Computed values

[DFT (r2SCAN)] NaAlS2 (P-3m1): calculated Eg = 3.2 eV